Calculated properties

compound & symmetry & system & theory & remark & result \\
\hline
Ba$_{2}$NbSnO$_{6}$ & P4/mmm, no. 123 & - & DFT (LDA) & - & volume 14 Å³/atom \\
Cd$_{2}$MgS$_{2}$Te & P3m1, no. 156 & - & PET-OMat-S (machine-learned potential) & - & volume 28 Å³/atom \\
MgSn2 & P-62m & - & r2SCAN+SOC & doubtful & density of states within about 0.2 eV of the Fermi level 0.442 states/eV per atom \\
Zr$_{3}$ScAg$_{4}$ & I4mm, no. 107 & - & HISS+SOC & - & calculated band gap 0.0 eV \\
AgCuCdSnSeS$_{3}$ & P1, no. 1 & +3% biaxial strain in the (010) plane & DFT (LDA) & - & volume 23 Å³/atom \\
InTiGa2 & P4/mmm & - & PET-MAD-S 1.6 (machine-learned potential) & - & bulk modulus 84 GPa \\
Cu$_{5}$NiSn$_{3}$Sb$_{3}$ & R3, no. 146 & - & DFT-r2SCAN & - & formation energy 0.0 eV/atom \\
Pt$_{4}$NbW$_{3}$ & I4/mmm, no. 139 & - & PET-MAD-S 1.6 (machine-learned potential) & - & lowest optical phonon at the zone centre (negative if imaginary) 16.47 cm⁻¹ \\
K$_{2}$TiWN$_{4}$ & I$\bar{4}$, no. 82 & - & DFT-r2SCAN & - & volume 17 Å³/atom \\
ordered Mg$_{0.75}$Zn$_{0.25}$O & Pm$\bar{3}$m, no. 221 & at 5 GPa & rigid-ion Morse (force field) & - & volume 9 Å³/atom \\
Cs$_{5}$K$_{3}$S$_{2}$Se$_{2}$ & Cm, no. 8 & - & DFT-PBEsol & without LO-TO splitting & highest zone-center phonon 173 cm-1 \\
TaZrCrMo$_{3}$ & R3m, no. 160 & - & DFT-r2SCAN & - & density 10.10 g/cm³; mean distance to the nearest neighbour 2.731 Å; lattice constant a 5.266 Å; lattice constant c 12.57 Å; mean distance from the Ta site to its 16 nearest neighbours 3.095 Å \\
Ti$_{8}$Mo$_{2}$NiPd & I4/mmm, no. 139 & - & DFT-PBEsol & without LO-TO splitting & highest zone-center phonon 284 cm-1 \\
Ru$_{3}$Pt & Pm$\bar{3}$m, no. 221 & - & DFT-HSE06 & - & lowest optical phonon at the zone centre (negative if imaginary) 138.7 cm⁻¹ \\
SrNiAuCd & R3m & - & DFT-PBEsol & - & elastic constant C13 26.72 GPa; elastic constant C33 68.68 GPa; elastic constant C44 17.27 GPa; Poisson's ratio (Hill average) 0.315; longitudinal speed of sound in a polycrystal 3.171 km/s; transverse speed of sound in a polycrystal 1.649 km/s \\
SnTaNbO$_{6}$ & Cm, no. 8 & - & SevenNet-0 (machine-learned potential) & - & formation energy -2.4 eV/atom \\